First-principles data

Within RPBE on rescaled r2SCAN geometries, O at an interstitial site (O(i)) in Pd2Si (palladium silicide) [P-62m] (at 1 bar O2, assuming no compound formation) (remark: not checked against measurements) is found to have a base-10 logarithm of the solid solubility of oxygen at 100 °C in atoms per matrix atom of -2.4, a base-10 logarithm of the solid solubility of oxygen at 400 °C in atoms per matrix atom of -3.1 and a base-10 logarithm of the solid solubility of oxygen at 800 °C in atoms per matrix atom of -3.3. The etch step (*Si)GeCl3 + Cl(g) → *Si• + GeCl4(g) (Cl• breaking the last Ge-Si back bond, from the Ge side) on Si(111) capped by a monolayer of H, one on each topmost Si (1.15 nm^2 surface supercell) was studied in RPBE//r2SCAN+rVV10 (remark: not checked against measurements; its electronic state is in doubt; without the halogen atom's spin-orbit coupling), where its final-state energy before desorption, relative to the separated reactants equals -1.22 eV. Within r2SCAN ΔSCF on r2SCAN+rVV10 geometries, a surface Al atom (bonded to 4 O, and to Cl of the adsorbate; 1.5 Å below the adsorbate-free surface's top heavy atom) beside reacted SiHCl3 (split into Cl2H2OSi (with OH from the slab, with no bond to the surface) and Cl (on Al)) on amorphous Al2O3 surface at a coverage of 7.2 OH per nm² (surface coverage 0.90 nm⁻²) (remark: its lab check passed, but had no case like this; one small patch, and a learned potential made the glass; the surface is metastable, as it has a lower form; other products may be lower) is found to have an Al 2p3/2 core-level shift with respect to the substrate line of 0.11 eV, an initial-state contribution to the Al 2p3/2 core-level shift relative to the substrate peak of 0.00 eV and a final-state contribution to the Al 2p3/2 core-level shift relative to the substrate peak of 0.11 eV. Within r2SCAN+rVV10, scandium-doped wurtzite GaN (50% of cation sites) ((0001) layer biaxially strained by +2%, one quasi-random Ga24Sc24N48 structure, one polar domain) (remark: not checked against measurements) is found to have a 33 component of the piezoelectric stress tensor e of 3.75 C/m2, a 31 component of the piezoelectric stress tensor e of -0.64 C/m2, a 15 component of the piezoelectric stress tensor e of -0.10 C/m2 and an e31,eff of a substrate-clamped thin film of -4.41 C/m2. Within TASK, an O vacancy with added 2 F near the interface of amorphous HfO2 on amorphous InGa3Zn2O8 (2.0 Å into the amorphous HfO2 from interface 1) (remark: one site in one model; shallow levels aren't counted; includes a wider rearrangement of the stack) is found to have a preferred charge state for a Fermi level at the valence band top of amorphous InGa3Zn2O8 of 2 e and a q at E_F = E_CBM of amorphous InGa3Zn2O8 of 0.00 e. Within rev-vdW-DF2, Pt (single atom) / free-standing pristine 1L 1H-TaS2 (at the first-order saddle point of the penetration path) is found to have a deformation energy of the sheet of 5.00 eV. Within HSE06, Sn on Ga's site in wurtzite GaN [P63mc] (with the pure elements as reservoirs) (remark: not checked against measurements) is found to have a formation energy ΔE_f with the Fermi level at the center of the bandgap of 1.56 eV, a ground-state defect charge for E_F − E_V = E_g/2 of 1 e and a defect formation energy at the valence band maximum (q = +1) of -0.05 eV. polar orthorhombic (Pca21) HfO2 with V on 6.25% of the cation sites and N on 3.12% of the anion sites (unstressed, one Hf30V2O62N2 special quasi-random structure, single-domain, long axis labelled 1, positive 3 along the polarization relative to the fluorite parent phase) was studied in r²SCAN (remark: not checked against measurements), where its piezoelectric modulus d33 equals -1.4 pm/V, its piezoelectric modulus d31 equals -8.6 pm/V, its piezoelectric modulus d32 equals -1.8 pm/V, its piezoelectric modulus d15 equals -7.3 pm/V, its piezoelectric modulus d24 equals 6.7 pm/V and its effective piezoelectric coefficient d33,f of a clamped film along c equals -3.83 pm/V. Within harmonic transition-state theory on rev-vdW-DF2, the dissociation of adsorbed BH into adsorbed B and H on Rh(211) (remark: this method missed its lab check on barriers; no saddle was found on the path) is found to have a log10 k_b (s⁻¹ per site, unit coverages) at 300 °C of 10.6. the reaction CH* → C* + H* on Al-terminated θ-CuAl2(001) was studied in r2SCAN+rVV10//rev-vdW-DF2 (remark: not checked against measurements), where its reaction energy with each species adsorbed separately equals 1.32 eV. Within PBE0-D3(BJ) on r2SCAN+rVV10 geometries, the reaction Si-O + H2 → Si-H + H-O of one molecule with one Si-O bond in Si27C18O45H54 supercell representing low-k OSG (SiCOH) with 2 terminal methyls per 3 Si (scission of one 1.64 Å bond chosen for its low-lying transition state, with 3 O and 1 C around the attacked silicon and 2 Si subtending 127° at the leaving oxygen) (remark: barely checked against measurements; the glass is a bond-switching model; probably about 0.2 eV too low, to judge by coupled cluster on molecules) is found to have a saddle-point energy (isolated molecule + pristine glass taken as zero) of 2.38 eV and an activation energy E_a from the lowest-energy pre-reaction state at the bond of 2.37 eV. Ti at an interstitial site (Ti(i)) in h-BN [P63/mmc] was studied in HSE06 (remark: a lower state may be missing; this method missed its lab check on levels), where its photoluminescence linewidth at 300 K for recombination of a conduction-band electron with the defect in charge state +2 equals 0.47 eV. Within PBE0-D3(BJ)//ωB97X-D3(BJ), the gas-phase electron-impact dissociative ionization CoCl2(OH) + e⁻ → OH⁺ + CoCl2 + 2e⁻ (remark: not checked against measurements) is found to have a thermochemical threshold E_th(0 K) of 14.91 eV. Within LAK + defect scattering theory, Cu at a substitutional site (Cu(Ag)) in Ag [Fm-3m] is found to have a specific residual resistivity (dilute limit) of 0.071 μΩ cm per at.%. The vacancy–N complex (V(O)–N(O)) in rutile GeO2 (charge +2, spin 1/2, about C2v symmetry, nucleus: O with 3 Ge at 1.87 to 1.90 Å, 5.15 Å from the atom with the most spin, mean of 4 alike) was studied in PBEsol on HSE06 geometries, where its Fermi contact hyperfine coupling a_iso of ¹⁷O equals -0.64 MHz, its electron–nuclear dipolar coupling constant T for ¹⁷O (A∥ = A_iso + 2T) equals -0.83 MHz, its ¹⁷O quadrupolar coupling constant C_Q equals 7.78 MHz and its net unpaired spin inside the atomic Voronoi polyhedron equals 0.004 electrons. Diffusion of the Si(Y)-V(Y) complex in cubic Y2O3 (path: the lowest for long-range travel, charge -2) was studied in r²SCAN (remark: not checked against measurements), where its migration barrier equals 2.80 eV.